DFT results

Crystal & Space group & System & Method & Result \\
\hline
YTa2N4(001) & Cmcm & slab: large & r2SCAN & ΔE_ads(OH) at the r²SCAN level -2.75 eV \\
La2Cu2Ga(001) & Immm & - & r2SCAN & ΔE_ads(OH) at the r²SCAN level -2.38 eV; energy of chlorine adsorption with the regularized-restored SCAN (r²SCAN) functional -3.26 eV; r2SCAN adsorption energy of Cl relative to that of OH -0.875 eV \\
Zr4NbGa3(100) & I4/mcm & slab: large & r2SCAN & ΔE_ads(OH) at the r²SCAN level -2.618 eV \\
Ta2RhAl3(0001) & P63/mmc & slab: large & r2SCAN & ΔE_ads(OH) at the r²SCAN level -2.007 eV \\
Pd2Au3 & Cmcm & (001) surface & r2SCAN & ΔE_ads(OH) at the r²SCAN level 0.79 eV; ΔE_ads(OOH) at the r²SCAN level 3.94 eV; adsorption energy of OH relative to that of OOH at the r²SCAN level -3.155 eV \\
Ta5Ge3(001) & I4/mcm & slab: large & r2SCAN & ΔE_ads(OH) at the r²SCAN level -2.189 eV \\
Ca2Cu2Si & C2/c & (110) surface & r2SCAN & ΔE_ads(OH) at the r²SCAN level -2.34 eV; energy of chlorine adsorption with the regularized-restored SCAN (r²SCAN) functional -3.23 eV; r2SCAN adsorption energy of Cl relative to that of OH -0.894 eV \\
ZrTi6Sn4 & R-3m & (0001) surface, slab: large & r2SCAN & ΔE_ads(OH) at the r²SCAN level -2.314 eV \\